Compound & System & Method & Remark & Result \\
\hline
bare W(110) & reaction MoO2(acac)2 → MoO2(acac)* + acac* (MoO2(acac)2 = bis(acetylacetonato)dioxomolybdenum), 1.48 nm² cell & optB88-vdW//r2SCAN+rVV10 & not checked against measurements; other bonds change too & ΔE, separated reactants → adsorbed products, annealed surface -5.59 eV \\
one N atom replacing one O atom in a-InGaZnO4 & at an O site originally bonded to Ga at 2.02 Å, In at 2.11 Å, In at 2.16 Å, In at 2.29 Å & DFT-HSE06 & a learned potential made the glass; not checked against measurements, and a related check on crystals missed; a single hole may be bound too weakly; one site in one model; includes a lasting rearrangement of the glass & effective electron correlation energy (U) -0.42 eV \\